{"formula": "an interstitial O2 molecule in amorphous In-Ga-Zn oxide (In:Ga:Zn = 2:1:1)", "xc": "HISS", "remark": "a learned potential made the glass; not checked against measurements, and a related check on crystals missed", "standard deviation over sites beside voids of the effective correlation energy U [eV]": 0.47}
{"formula": "the gas-phase ion-pair formation e⁻ + GeClI2 → GeClI⁺ + I⁻ + e⁻", "xc": "CCSD(T)//ωB97X-D3(BJ)", "remark": "not checked against measurements", "thermochemical threshold energy at 0 K [eV]": 7.36}
{"formula": "the reaction CH4* → CH3* + H* on Al/Ir-terminated IrAl(110)", "xc": "rev-vdW-DF2", "C-H distance in the transition state (breaking bond) [Å]": 1.48, "magnitude of the transition state's imaginary frequency (rigid slab) [cm-1]": 791, "net Bader charge on the adsorbate in the transition state [e]": -0.05, "zero-point correction to the forward barrier [eV]": -0.09}
{"formula": "amorphous Al2O3 surface bearing 7.2 OH groups per nm²", "case": "reaction O-[C3H9Si]* + Ru(EtCp)2 → O-Ru(EtCp)* + [C3H9Si]EtCp (Ru(EtCp)2 = bis(ethylcyclopentadienyl)ruthenium) at a full inhibitor layer of (dimethylamino)trimethylsilane (bound by SiMe3(NMe2) + H* → SiC3H9* + C2H7N; 2.7 per nm²), 1.11 nm² supercell", "xc": "HSE06-D3(BJ)//r2SCAN+rVV10", "remark": "not checked against measurements; one patch of a glass that a learned potential made; the slab has a lower form", "reaction energy (from the separated reactants to the adsorbed products) [eV]": 3.50, "reaction energy (from the separated reactants to the separated products) [eV]": 3.91}
{"formula": "SiF2CH3_ads → SiFCH3_ads + F_ads step on the Ru/Si-terminated surface of CsCl-type RuSi(110)", "xc": "optB88-vdW//rev-vdW-DF2", "remark": "the same calculation in rev-vdW-DF2 missed its lab check", "activation barrier from the adsorbed reactant [eV]": 0.68}
{"formula": "Si0.5Ge0.5(100)-(2×1), one Cl per dimer atom, with 4.9 Cl per nm² then replaced by F", "case": "1.23 nm² surface cell", "xc": "HSE06//r2SCAN+rVV10", "remark": "a rebuilt layer, which a real surface needn't reach; one random arrangement of the alloy; r2SCAN+rVV10 missed its lab check on level shifts", "highest occupied level of the slab's upper half (relative to vacuum) [eV]": -6.24, "lowest unoccupied level of the slab's upper half (relative to vacuum) [eV]": -5.50}
{"formula": "CH3NHC adsorbed on Ni-terminated δ-Ni2Si(100) (axes b < a < c)", "xc": "rev-vdW-DF2", "shortest bond from adsorbate C to surface Ni [Å]": 1.89, "shortest bond from adsorbate C to surface Si [Å]": 1.91, "shortest bond from adsorbate N to surface Ni [Å]": 2.03, "longest C-N bond length within the adsorbate [Å]": 1.48, "N-H bond length within the adsorbate [Å]": 1.02, "C-H bond length within the adsorbate [Å]": 1.10}
{"formula": "bixbyite In2O3", "case": "In-site Cu (Cu(In)), charge +1, spin 3/2, on the In site with 6 O at a mean 2.18 Å, about C1 symmetry, nucleus: O with 1 Cu at 2.08 Å and 3 In at 2.16 to 2.22 Å, 2.08 Å from the atom with the most spin", "xc": "HSE06", "remark": "the ground state is unsure", "net p spin on the atom (in its PAW sphere) [electrons]": 0.133}
{"formula": "polar orthorhombic (Pca21) HfO2 with Ti on 6.25% of the cation sites", "case": "(111) film at +2% biaxial strain, one quasi-random Hf30Ti2O64 cell, uniform polarization reversal with oxygen crossing the cation planes, through Pbcm", "xc": "LDA", "remark": "the same calculation in r2SCAN+rVV10 missed its lab check; real films switch at far lower fields", "intrinsic coercive field from the path's steepest slope (forward) [MV/cm]": 17.5, "intrinsic coercive field from the path's steepest slope (backward) [MV/cm]": 18.9}
{"formula": "an extra K atom in amorphous La2O3", "case": "charge +1, Fermi level at mid-gap, mean over cells' lowest sites", "xc": "PBEsol on r2SCAN geometries", "remark": "not checked against measurements; a learned potential made the glass; the glass settled further in some cells", "solution energy (against bulk K) [eV]": -1.20, "solution energy (against a free K atom) [eV]": -2.13}
{"formula": "slab model of the monoclinic Hf0.5Zr0.5O2 (110) surface (P21/c, free-standing, 8 cation layers)", "case": "Hf/Zr alternating plane by plane, after adsorption of 5 H2O per side per 38 Å² cell", "xc": "r2SCAN+rVV10", "remark": "not checked against measurements; some molecules are loosely bound and turn easily; sensitive to the arrangement of H", "mean cation Bader charge in cation layer 1 (counted from the face with the higher vacuum level) [e]": 2.68, "mean cation Bader charge in cation layer 2 (counted from the face with the higher vacuum level) [e]": 2.67, "mean cation Bader charge in cation layer 3 (counted from the face with the higher vacuum level) [e]": 2.67, "mean cation Bader charge in cation layer 4 (counted from the face with the higher vacuum level) [e]": 2.66, "mean cation Bader charge in cation layer 5 (counted from the face with the higher vacuum level) [e]": 2.66, "mean cation Bader charge in cation layer 6 (counted from the face with the higher vacuum level) [e]": 2.67}
{"formula": "the reaction CH3CH(CH3)OH* → CH3CH(CH3)O* + H* on Si-terminated C54-TiSi2(111)", "xc": "harmonic transition-state theory on rev-vdW-DF2", "remark": "this method missed its lab check on barriers", "log10 of the forward rate constant in s⁻¹ (200 °C)": 9.6, "log10 of the forward rate constant in s⁻¹ (300 °C)": 10.1, "log10 of the forward rate constant in s⁻¹ (400 °C)": 10.4, "log10 of the backward rate constant in s⁻¹ (300 °C, per site at unit coverages)": 2.5, "log10 of the reaction probability per collision from the gas (300 °C)": -1.7}